Calculated properties

r²SCAN gives a neutral O vacancy (next to 2 Ta) in BiTa₃K₄O₁₂ (#229) (40-site supercell) (remark: doubtful: the cell's symmetry or starting geometry may have kept it from a lower structure) a mean outward shift of the defect site's first shell of neighbours of 0.132 Å and a largest shift of a host atom of 0.514 Å.
r²SCAN predicts that a neutral Nb vacancy (6-fold site) in Nb₄Ba₅LiO₁₅ (#166) (25-site supercell) has a mean outward shift of the defect site's first shell of neighbours of 0.191 Å and a largest shift of a host atom of 0.225 Å.
r²SCAN predicts that a neutral Cu-on-Au antisite defect (site 3 of 3) in CuAu₅Ca₆ (#12) (36-site supercell) has a mean outward shift of the defect site's first shell of neighbours of -0.001 Å and a largest shift of a host atom of 0.052 Å.
r²SCAN gives a neutral Hf vacancy (15-fold site) in InHf₃N (#63) (30-site supercell) a mean outward shift of the defect site's first shell of neighbours of 0.061 Å and a largest shift of a host atom of 0.099 Å.
r²SCAN predicts that a neutral Ga-on-Sb antisite defect (site 2 of 3) in Ga₇P₂As₂Sb₃ (#8) (28-site supercell) has a mean outward shift of the defect site's first shell of neighbours of -0.144 Å and a largest shift of a host atom of 0.186 Å.
r²SCAN gives a neutral Al vacancy (site 3 of 6) in Al₆GaPAs₆ (#160) (42-site supercell) a mean outward shift of the defect site's first shell of neighbours of -0.160 Å and a largest shift of a host atom of 0.175 Å.
r²SCAN gives a neutral Mn-on-Sc antisite defect in MnSc₂TeO₈ (#65) (24-site supercell) a mean outward shift of the defect site's first shell of neighbours of -0.083 Å and a largest shift of a host atom of 0.130 Å.
r²SCAN predicts that a neutral Sn vacancy in SnCa₃F₂ (#63) (24-site supercell) has a mean outward shift of the defect site's first shell of neighbours of 0.036 Å and a largest shift of a host atom of 0.132 Å.
r²SCAN predicts that a neutral Ge vacancy (next to 3 Ca and 6 Mg) in MgCaGe (#157) (27-site supercell) has a mean outward shift of the defect site's first shell of neighbours of -0.015 Å and a largest shift of a host atom of 0.097 Å.
r²SCAN+D3(BJ) gives a neutral Te-on-Sb antisite defect in SbTeI (#12) (36-site supercell) a mean outward shift of the defect site's first shell of neighbours of 0.013 Å and a largest shift of a host atom of 0.229 Å.
r²SCAN gives a neutral Pd-on-vanadium antisite defect in Au₂Pd₅V (#139) (32-site supercell) a mean outward shift of the defect site's first shell of neighbours of 0.056 Å and a largest shift of a host atom of 0.064 Å.
r²SCAN gives a neutral Sr vacancy (site 2 of 2) in Al₂NbSr₃O₉ (#164) (45-site supercell) a mean outward shift of the defect site's first shell of neighbours of 0.060 Å and a largest shift of a host atom of 0.098 Å.